DFT results

Q: What does GGA-PBEsol give for the (10-10) surface of Sc3Cu4Si2 (P-62m) (11.0 Å film)?
A: The mean density of states in a window of roughly ±0.2 eV centred on EF is 0.629 states/eV per atom.

Task: estimate the r²SCAN result for a (110)-oriented Co1 Mo4 Nb5 surface (No. 123) (4.5 Å thick) (remark: doubtful).
Answer: mean density of states in a window of roughly ±0.2 eV centred on EF 1.273 states/eV per atom